At the GGA-PBEsol level, orthorhombic Mn3CoIr2Ge6 in Cmmm shows a mean bond length at the Ir site for 10-fold coordination of 2.556 Å.
At the r²SCAN level, monoclinic Pt6CoIrSi8 in Cm shows a mean bond length at the Ir site for 10-fold coordination of 2.637 Å and a mean bond length at the Co site for 10-fold coordination of 2.575 Å.